compound, symmetry, system, functional, remark, result
cubic indium aluminum arsenide (InAl3As4), P-43m, "Zr_In defect, an ordered alloy, in the growth that favours it most, with chemical potentials relative to the elements of -1.89 eV for Zr and 0 eV for In", r2SCAN with HSE06 band edges + a polaron self-interaction correction, not checked against measurements, "formation energy (charge 0, Fermi level at VBM) 2.47 eV"
reaction Ru(EtCp)(dmpd)* → Ru(cyclo[C(CH2CH3)CCHCHCH])(dmpd)* + H* on Ru(10-15) precovered with 5.9 NH per nm², -, "1.69 nm² cell, dmpd: 2,4-dimethylpentadienyl", RPBE//rev-vdW-DF2, "the layer rearranges into a higher form than its reference, and a lower one may exist; the search may have missed a lower arrangement of the layer; the reactant is unbound in this method, so this means little", barrier height from the adsorbed reactant to the transition state 1.80 eV
θ-Al2O3, C2/m, "Mg_Al defect, charge 0, spin 1/2, on the Al site with 6 O at a mean 1.93 Å, about C1 symmetry, nucleus: O with 2 Al at 1.83 to 1.96 Å and 1 Mg at 2.12 Å, with the most spin", DFT-HSE06, "HSE06, which gave the structure, may spread the hole too far", ¹⁷O HFC principal value A_ii (lowest in magnitude) 70.3 MHz; ¹⁷O HFC principal value A_ii (second largest in magnitude) 70.9 MHz; largest-magnitude principal value of the ¹⁷O hyperfine tensor -292 MHz; core spin-polarisation contribution to A_iso(¹⁷O) 101 MHz
cubic Ta, Im-3m, "substitutional Ir (Ta site) at the 1/2⟨111⟩ dislocation of edge character, Burgers vector 1/2⟨111⟩, line along ⟨112⟩, glide plane (110), one defect per 8.0 Å of line", r2SCAN on PBEsol geometries, this method missed its lab check, "segregation energy to the dislocation, sign chosen so that positive means attraction 0.21 eV"
4H-SiC, -, "(Mg_Si–C_i) defect complex, on the quasi-cubic site of Si, net spin 0 μB at charge +2 and 1 μB at charge +1, in a metastable form at charge +1", DFT-HSE06, the same atoms are lower as another defect, configuration-coordinate difference ΔQ between the q = +2 and q = +1 equilibrium geometries 1.31 amu^½ Å; peak atomic displacement for the +2/+1 charge-state pair 0.16 Å
Zn4SeS3, P-43m, "Sb on S's site, an ordered alloy", DFT-r2SCAN, this charge state isn't settled, Bader charge of the Sb atom in charge state +5 1.22 e; Bader charge of the Sb atom in charge state +2 0.07 e; Bader charge of the Sb atom in charge state +1 -0.16 e; Bader charge of the Sb atom in charge state -1 -0.56 e
amorphous In-Ga oxide (In:Ga = 2:1), -, "O atom (bonded to 2 In and 2 Ga; 3.41 Å from the defect) at an O vacancy (charge 0; the missing O was bonded to 4 In; nearest metals In at 1.7 Å, In at 1.9 Å, In at 2.3 Å, In at 2.4 Å and Ga at 3.5 Å)", HSE06 on r2SCAN geometries, "such values missed their lab check; a learned potential made the glass; it may ionize in a larger cell; the sign means little, as η is near 1", ¹⁷O quadrupolar coupling constant C_Q 3.53 MHz
amorphous 1:3:2 indium-gallium-zinc oxide, -, "Zn atom (bonded to 4 O; 3.68 Å from the defect) at an O vacancy (charge +2; the missing O was bonded to 2 In and 1 Ga; nearest metals In at 2.2 Å, Ga at 2.8 Å, In at 3.0 Å, Zn at 3.2 Å and Ga at 3.3 Å)", HSE06 on r2SCAN geometries, such values missed their lab check; a learned potential made the glass, ⁶⁷Zn quadrupolar coupling constant C_Q 26.8 MHz
cleavage of the Ti–O bond by HCl in water for the Ti(OH)2F-OTi(OH)3 cluster model of TiO2, -, "3 further explicit waters, etchant at 1 mol/L, its parts already together, an alternative to the lowest path found, a path on which the metal first binds the new group", ωB97M-V/C-PCM//B3LYP-D4, "this method missed its lab check; the metal has fewer neighbors than in many solids, so may react far more easily than its film; the metal may hold too few waters; ωB97M-V's barriers on metals are below measured ones; forms with a further bridge, which can be much lower, were left out", "ΔG‡(25 °C, largest rise from reactants or any earlier minimum) 50.8 kJ mol⁻¹"
hexagonal tantalum silicide (TaSi2), P6222, "vacancy-mediated antimony diffusion, on Si's site, paired with a vacancy of Si", PBEsol on r2SCAN geometries, the same calculation in r2SCAN missed its lab check, Q at fixed vacancy concentration 0.56 eV
O2 adsorbed on the β-Si3N4(0001) surface bearing 6.0 Cl and 6.0 NH groups per nm², -, "coverage 0.67 per nm², intact", RPBE-D3//r2SCAN+rVV10, not checked against measurements, "energy of adsorption, negative when adsorption is favorable -0.08 eV"
the reaction Mo(CO)6* → Mo(CO)5* + CO* on Mo/Si-terminated tetragonal MoSi2(110), -, -, harmonic transition-state theory on r2SCAN+rVV10//rev-vdW-DF2, the same calculation in rev-vdW-DF2 missed its lab check on barriers; a pose with a barely broken bond is lower; DFT didn't follow the whole path; the saddle is mainly another motion than the bond's breaking, "log10(k_rev/s⁻¹) at 300 °C, per site at unit coverages -13.1"
hexagonal niobium silicide (NbSi2), P6222, In_Nb defect, PBEsol on r2SCAN geometries, not checked against measurements, heat of solution of indium (references: bulk In and bulk Nb) 4.57 eV
Ga on Hf's site near the interface of amorphous HfO2 on amorphous InGaZn4O7, -, "6.0 Å into the amorphous HfO2 from interface 2, at a site bonded to 6 O", DFT-r2SCAN, one site in one model; a metastable level in HSE06; the glass itself may hold the carrier; involves a charge at which the stack's own anions bond to each other; a charge may be bound only by the small cell; the same calculation in HSE06 missed its lab check, (+1/0) charge transition level above the a-InGaZn4O7 VBM 1.08 eV
otherwise H-covered Si(110), -, "band of the wag of BH2 bonded to two Ge (one mode per cell) at the reacting site after the step B2H6(g) → BH3* + BH3(g) (at two bonded surface atoms (bare Ge and bare Ge)), 1.3 nm² cell", rev-vdW-DF2, the product may have lower forms, harm. freq. 673 cm-1
excess chlorine atom in a-Mo2C, -, mean over cells, r2SCAN on a learned potential's geometries, an unconverged hop may be higher; a learned potential made the glass, mean jump distance along the easiest infinite diffusion path 1.3 Å
bare (-111) surface of monoclinic HfO2, -, "I atom (bonded to Hf, and to Hf of the surface; I-Hf 2.95 Å, I-surface Hf 3.03 Å) of intact adsorbed HfI4, coverage 0.76 per nm²", PBEsol ΔSCF on r2SCAN+rVV10 geometries, "its lab check passed, but had no case like this", BE(I 3d5/2) relative to E_vac of the surface prior to adsorption (single-line experimental calibration) 624.58 eV
wurtzite GaN, P63mc, "(In_Ga–V_Ga) defect complex, charge -1, spin 1, about Cs symmetry, nucleus: Ga with 4 N at 1.87 to 1.97 Å, 3.86 Å from the atom with the most spin", r2SCAN on HSE06 geometries, the isotropic part lacks core polarization; in a test radical the isotropic part was over 25% off the all-electron value, gallium-69 contact hyperfine constant -7.72 MHz; anisotropic part (A∥ − a_iso)/2 of the ⁶⁹Ga hyperfine interaction 0.17 MHz
Al(111) with no preadsorbed species, -, "band of the antisymmetric N-C stretch of CH3 bonded to N (mixed with the rock of CH3 bonded to N; the lower in wavenumber of 2 such; one mode per cell) at the reacting site after the step Hf(NMe2)4 → Hf(NMe2)3* + NMe2*, 1.1 nm² cell", r2SCAN+rVV10, the product may have lower forms, average length of the stretching bonds 1.476 Å; Cartesian IFC between the bonded atoms in the bond direction 17.3 eV/Å²; relative contribution of the named vibration to the band 57 %
the aqueous cleavage of the Si-N bond of Si(OSiH3)2(NH2)-NHSiH3 (a cluster model of silicon oxynitride) by H3PO4 with H3O⁺, -, "3 further explicit waters, etchant at 1 mol/L, its parts already together, associative path", ωB97M-V/SMD//B3LYP-D4, "this method missed its lab check; probably overstates the barrier, as another protonated group would leave first; ωB97M-V's Si-N barriers are far below those from measured etch rates", "ΔG‡(25 °C, largest rise from reactants or any earlier minimum) 18.9 kJ mol⁻¹; lg(k/s⁻¹) per bond from Eyring theory at 25 °C and c(preassociated etchant) = 1 mol/L 9.5"
hafnium zirconium oxide (HfZrO4), Pc, "(C_O–La_Zr) defect complex, polar orthorhombic phase, Hf and Zr in alternate (001) planes, charge +1, at a 4-fold site of O, C1 symmetry, local vibrational mode: the only one", HSE06 at r2SCAN's lattice, "its lab check passed, but had no case like this; the structure may be metastable in r2SCAN", harm. freq. 911 cm-1
the reaction cyclo[CCH(O)CH2CH2CHCHCH2CH2]* → cyclo[CCH(O)CH2CH2CCHCH2CH2]* + H* on Ir(100), -, -, rev-vdW-DF2, -, "C-H separation at the saddle point for the dissociating bond 1.50 Å; ν_imag of the transition state (magnitude, slab frozen) 698 cm-1; q_ads(TS), net Bader charge -0.74 e; ΔZPE‡ (forward) -0.09 eV"
α-quartz SiO2, P3221, "(Ge_Si–Na_i) defect complex, net spin 1 μB at charge 0 and 0 μB at charge -1, in a metastable form at charge 0", HISS, it has rearranged away from the named sites; one charge is never the lowest (negative U); such values missed their lab check, vertical emission energy for radiative electron capture at charge state 0 2.70 eV; Franck-Condon photoionization energy for electron release from charge -1 5.65 eV; vertical emission energy for radiative capture of a hole by the defect in charge state -1 3.32 eV; vertical optical transition energy for hole ionization at q = 0 6.27 eV
amorphous In-Ga-O with In:Ga = 1:1, -, "O atom (bonded to 2 In and 2 Ga; to 2 In and 1 Ga without the defect; 3.42 Å from the defect) at an O vacancy holding two H (charge 0; as two H on metals; the missing O was bonded to 3 Ga; nearest metals Ga at 1.6 Å, Ga at 2.1 Å, Ga at 2.4 Å, In at 3.3 Å and Ga at 3.4 Å)", HSE06 on r2SCAN geometries, such values missed their lab check; a learned potential made the glass; includes a lasting rearrangement of the glass, ¹⁷O quadrupolar coupling constant C_Q 3.42 MHz